Calculated properties

bare Rh(111), W atom (in F4W; bonded to 4 F, and to Rh of the surface) of the adsorbed product of the step WF5* → WF4* + F* (earlier: WF6 dissociates at its bond to F), coverage 1.01 per nm²
functional: r²SCAN ΔSCF on r²SCAN+rVV10 geometries
remark: not checked against measurements; the product may have lower forms; less sure for a transition metal in a compound
XPS chemical shift of W 4f7/2 vs. W bonded to 6 F in WF₆(g) (adsorbate-free surface work function added): -6.57 eV
initial-state W 4f7/2 binding energy shift (vs. W bound to 6 F in gaseous WF₆, work function of the adsorbate-free surface added): -2.50 eV
final-state (FS) term of the W 4f7/2 CLS (ref. W bound to 6 F in WF₆ gas, adsorbate-free surface WF added): -4.07 eV

clean Ir(111) surface, W atom (bonded to 4 N, and to Ir of the surface) of intact adsorbed W(NtBu)2(NMe2)2, coverage 0.63 × 10¹⁴ cm⁻²
functional: RPBE ΔSCF on r²SCAN+rVV10 geometries
remark: not checked against measurements; less sure for a transition metal in a compound
core-level W 4f7/2 binding-energy shift (relative to W bonded to 4 N in gaseous W(NtBu)2(NMe2)2, after adding the adsorbate-free surface's work function): -0.11 eV